Compound  System  Theory  Shortest bond from adsorbate C to surface Mo [Å]
CoCp(CO)2 adsorbed on Mo(110), with half a layer of O in threefold hollows (2×1)  coverage 0.89 per nm², intact  rev-vdW-DF2  2.20